Au7Ga2 (P-62m) was studied in r2SCAN, where its mean interband ε2 from 800 to 2500 nm equals 47.

Within HSE06, Cu3F8 (P21/c) is found to have a calculated least direct gap of 2.51 eV.

Within r2SCAN+rVV10, Cs2Cd2Po2S (C2/m) is found to have an electrons per atom (filled shells, S 3p) of 5.4 and a band centre from the valence band top (filled shells, S 3p) of -1.32 eV.

Within r2SCAN, Sr2TiRuO6 (I4/m, No. 87) is found to have a states at the Fermi level of 0.20 per eV per atom.

Within r2SCAN, CdH2SBr2 (Cmc21, No. 36) is found to have a r2SCAN gap without the coupling of 3.38 eV.

Within r2SCAN, BaCu2Se2 (Fddd, No. 70) is found to have an electrons per atom (filled shells, Ba 5p) of 6.0, a band centre from the valence band top (filled shells, Ba 5p) of -13.99 eV, an electrons per atom (filled shells, Cu 3d) of 9.8, a band centre from the valence band top (filled shells, Cu 3d) of -2.25 eV, an electrons per atom (filled shells, Se 4p) of 5.2 and a band centre from the valence band top (filled shells, Se 4p) of -3.69 eV.

BiRh(SeO3)3 (P212121, No. 19) was studied in r2SCAN, where its electron mass (along c) equals 1.0 m_e, its electron mass (along b) equals 1.2 m_e and its electron mass (along a) equals 1.5 m_e.

Within r2SCAN, Sr2CuZnGa2 (Ibam) is found to have an absorption of a small sphere in water (400 to 700 nm) of 23 μm²/μm³ and an absorption of a small sphere in water (700 to 1350 nm) of 6.4 μm²/μm³.